amorphous ternary oxide containing indium and gallium in a mole ratio of 1 to 1, O atom (bonded to 2 In and 1 Ga; 2.20 Å from the defect) at an O vacancy holding one H (charge -1; as H on metal; the missing O was bonded to 1 In and 2 Ga; nearest metals Ga at 2.0 Å, Ga at 2.2 Å, In at 2.3 Å, In at 2.8 Å and In at 3.5 Å)
functional: r2SCAN
remark: such values missed their lab check; a learned potential made the glass; metals trap two of the electrons, and in HSE06 such forms are almost never as stable as charge +1; includes a lasting rearrangement of the glass
¹⁷O quadrupolar coupling constant C_Q: 4.63 MHz
electric field gradient asymmetry parameter: 0.58

elementary step HCHO* ⟶ HCO* + H* on an Ir(111) surface precovered with hexafluoroacetylacetonate at 1.9 nm⁻², 1.61 nm² cell, hfac: hexafluoroacetylacetonate
functional: harmonic transition-state theory on optB88-vdW//rev-vdW-DF2
remark: the same calculation in rev-vdW-DF2 missed its lab check on clean surfaces' barriers; the saddle is mainly another motion than the bond's breaking
lg(k<sub>fwd</sub>/s⁻¹) at 200 °C: 10.4
lg(k<sub>fwd</sub>/s⁻¹) at 300 °C: 10.9
lg(k<sub>fwd</sub>/s⁻¹) at 400 °C: 11.2
log10 of the reverse rate constant in s⁻¹ at 300 °C, per site at unit coverages: 4.8

amorphous In-Ga-Zn oxide (In:Ga:Zn = 1:2:1), O atom (bonded to 1 In and 2 Ga; 3.86 Å from the defect) at interstitial H (charge -1; as H on metal; nearest metals In at 1.7 Å, Ga at 2.5 Å, Ga at 3.1 Å, Ga at 3.1 Å and In at 3.2 Å)
functional: HSE06 on r2SCAN geometries
remark: such values missed their lab check; a learned potential made the glass; usually not the lowest form at this charge
¹⁷O quadrupolar coupling constant C_Q: 6.02 MHz

gas-phase oxygen transfer Rh(MeCp) + N2O → RhO(MeCp) + N2
functional: transition-state theory with Eckart tunneling on PBE0-D3(BJ)//ωB97X-D3(BJ)
remark: the same calculation in ωB97M-V missed its lab check on rates; needs a change of spin, so may be far slower; overstated, as the saddle lies below the reactants; a far lower saddle may exist
log10 k (k in cm³ molecule⁻¹ s⁻¹, 100 °C, triplet path, high-pressure limit): -10.0
log10 k (k in cm³ molecule⁻¹ s⁻¹, 200 °C, triplet path, high-pressure limit): -10.7
log10 k (k in cm³ molecule⁻¹ s⁻¹, 300 °C, triplet path, high-pressure limit): -11.2
log10 k (k in cm³ molecule⁻¹ s⁻¹, 400 °C, triplet path, high-pressure limit): -11.5

clean (111) surface of silver, Ti atom (in Cl3Ti; bonded to 3 Cl, and to 3 Ag of the surface) of the adsorbed product of the step TiCl4 → TiCl3* + Cl*, 0.87 nm⁻² coverage
functional: r2SCAN+rVV10
remark: the product may have lower forms
shortest Ti–Cl bond length: 2.19 angstrom
largest bonded Ti–Cl distance: 2.22 angstrom
shortest Ti–Ag_surf bond distance: 2.70 angstrom
maximum Ti–Ag bond distance to the substrate: 3.27 angstrom
height above the topmost non-hydrogen atom of the adsorbate-free surface: 2.4 angstrom

O vacancy in the near-interface region of crystalline monoclinic ZrO<sub>2</sub>(001) on amorphous SiO<sub>2</sub>, 3.5 Å into the amorphous SiO2 from interface 2, at a site bonded to 2 Si, Fermi level at the VBM of monoclinic ZrO2, against O2 molecules
functional: HSE06
remark: one site in one model; not checked against measurements
formation energy (q = +1): 3.88 eV
formation energy (q = 0): 5.01 eV

amorphous In-Ga-Zn oxide (In:Ga:Zn = 2:3:1), O atom (bonded to 2 In and 2 Ga; 2.94 Å from the defect) at an O vacancy (charge +2; the missing O was bonded to 2 In and 2 Ga; nearest metals Ga at 2.2 Å, In at 2.4 Å, In at 2.5 Å, Ga at 3.0 Å and Ga at 3.3 Å)
functional: LAK on r2SCAN geometries
remark: such values missed their lab check; a learned potential made the glass
¹⁷O quadrupolar coupling constant C_Q: -1.83 MHz

H adatom on Ni/Si-terminated NiSi(111) at an initial Cl coverage of 6.9 nm⁻², periodic surface cell of 1.16 square nanometres
functional: rev-vdW-DF2
remark: the layer rearranges into a higher form than its reference, and a lower one may exist
minimum adsorbate–surface H–Si distance: 1.51 angstrom

S adsorbed on clean Rh(111), coverage 16.1 nm⁻², in-plane supercell area: 0.75 nm2
functional: r2SCAN+rVV10
remark: a rebuilt layer, which a real surface needn't reach; r2SCAN+rVV10's magnetism here may be an artefact
mean Bader charge before modification of surface Rh bonded to 1 S of the added atoms: 0.05 e
average Bader charge on surface Rh atoms with 1 added S, after surface modification: 0.06 e
mean Rh–Rh back-bond length before modification, for back bonds that stay intact, surface Rh bonded to 1 of the added S: 2.675 angstrom
average length of the unbroken Rh–Rh back bonds after surface modification, for surface Rh atoms with 1 added S attached: 2.713 angstrom

nickel (Ni) (space group Fm-3m), isolated 1 nm thick (111) slab, at 300 K, for charge transport in the [1-21] direction in a slab of 5 atomic planes
functional: PBEsol
remark: not checked against measurements
width-normalised Sharvin conductance G<sub>Sh</sub>/W: 20.2 G₀/nm
area-normalized ballistic conductance: 1.57 ×10¹⁵ S/m²
ballistic conductance per area normalized to the bulk value: 0.828
conductivity ratio σ/σ<sub>bulk</sub> assuming equal, constant relaxation times: 0.842
ratio of majority-spin to total ballistic conductance: 32 %

Co substituting for Ru at the Σ9 (221)[1-10] symmetric tilt grain boundary in CsCl-type RuAl, 3.75 solute atoms per nm²
functional: PBEsol + Landauer transport
remark: the same calculation in r2SCAN missed its lab check on pure metals' clean boundaries; the functionals differ widely on the added resistance; what a magnetic solute adds depends strongly on the functional; the functionals differ on the solute's moment; may not be converged
solute-induced increase in specific grain boundary resistance: 0.147 fΩ m²
areal resistance: 0.966 fΩ m²
average reflection probability R: 57.1 %
Landauer conductance divided by cross-sectional area: 0.5912 ×10¹⁵ S/m²

capacitor at V = 0 (film: wurtzite AlN (0001), both electrodes: TiN (111) with Ti termination), 8 cation planes thick, rock-salt TiN strained to fit the film, abrupt single-domain model, with 2/3 N added for each outermost cation at its top interface, at the top electrode
functional: TASK on r2SCAN+rVV10 geometries
remark: the same calculation in r2SCAN+rVV10 missed its lab check; an electrode reconstructed; includes any change in the interface's bonding
change in electron Schottky barrier height on polarization reversal (P away from minus toward the electrode): 0.24 eV

bare Mo(110), band of the C-H stretch of CH bonded to two C and Mo (one mode per cell) at the reacting site after the step RuCp2 → Ru(C5H5)* + C5H5*, 1.1 nm² cell
functional: rev-vdW-DF2
remark: such values missed their lab check in r2SCAN+rVV10; the product may have lower forms
ω<sub>harm</sub>: 3108 cm^-1

a-In–Ga–Zn–O with cation ratio In:Ga:Zn = 1:3:2, In atom (bonded to 5 O; 3.31 Å from the defect) at an O vacancy holding one H (charge -1; as H on metal; the missing O was bonded to 2 Ga and 1 Zn; nearest metals Ga at 1.6 Å, Zn at 1.7 Å, Ga at 1.9 Å, Ga at 2.9 Å and Zn at 3.4 Å)
functional: LAK on r2SCAN geometries
remark: such values missed their lab check, which had only other elements; a learned potential made the glass; it may ionize in a larger cell; metals trap two of the electrons, and in HSE06 such forms are almost never as stable as charge +1
C_Q(¹¹⁵In): -304 MHz

amorphous In<sub>2</sub>O<sub>3</sub> (a-In<sub>2</sub>O<sub>3</sub>), hydroxyl's O at an O vacancy holding two H (charge +2)
functional: LAK on r2SCAN geometries
remark: such values missed their lab check; a learned potential made the glass
mean absolute nuclear quadrupole coupling constant C_Q of oxygen-17 across 7 sites: 5.62 MHz
¹⁷O NMR quadrupolar coupling magnitude abs(C_Q), lowest of 7 sites: 4.56 MHz
¹⁷O NMR quadrupolar coupling magnitude abs(C_Q), highest of 7 sites: 6.23 MHz
1σ scatter of absolute ¹⁷O C_Q values over 7 sites: 0.54 MHz

Al<sub>3</sub>Hf (space group I4/mmm), isolated 2.96 nm thick (101) slab, D0_22, 33-layer slab, both surfaces Al-terminated, cleavage plane 0.90 Å above the next Al plane, T = 300 K, transport along [010], atomic-sphere projection
functional: r2SCAN
remark: partly reconstructed from the ideal cut
layer-resolved ballistic conductance fraction (layer 1 from the top, Al plane): 2.1 %
layer-resolved ballistic conductance fraction (layer 2 from the top, Al plane): 0.9 %
layer-resolved ballistic conductance fraction (layer 3 from the top, Hf plane): 9.1 %
layer-resolved ballistic conductance fraction (layer 4 from the top, Al plane): 1.0 %
layer-resolved ballistic conductance fraction (layer 5 from the top, Al plane): 1.1 %
layer-resolved ballistic conductance fraction (layer 6 from the top, Al plane): 0.7 %